DFT results

Ta(110) (clean surface), reaction SiMe3(NMe2) → SiMe3* + NMe2* (SiMe3(NMe2) = (dimethylamino)trimethylsilane), 1.23 nm² supercell
functional: r2SCAN+rVV10
remark: an unconfirmed saddle
Bader charge of the reacting Ta atom at the transition state: -0.15 e
Bader charge of the reacting Si atom at the transition state: 2.66 e
Bader charge of the reacting N atom at the transition state: -1.47 e

bare W(110), reaction TaCl5 → TaCl4* + Cl* at a full inhibitor layer of butanethiol (bound by BuSH → C4H9S* + ½ H2; 6.1 per nm²), 1.48 nm² cell
functional: r2SCAN+rVV10
remark: an unconfirmed saddle; the inhibitors move aside, over an unknown barrier
Bader charge of the reacting Ta atom at the transition state: 1.86 e
Bader charge of the reacting Cl atom at the transition state: -0.66 e

bare cubic TaN(100), distorted, reaction RuCpEt(CO)2 → C9H9O2Ru* + H* (by C-H scission, with the H going to the surface's N; RuCpEt(CO)2 = dicarbonyl(cyclopentadienyl)(ethyl)ruthenium), 1.54 nm² supercell
functional: r2SCAN+rVV10
remark: a structure isn't fully relaxed; the ideal slab's distortion is peculiar to this cell
Bader charge of the reacting Ta atom at the transition state: 2.04 e
Bader charge of the reacting N atom at the transition state: -1.69 e
Bader charge of the reacting C atom at the transition state: -0.39 e
Bader charge of the reacting H atom at the transition state: 0.34 e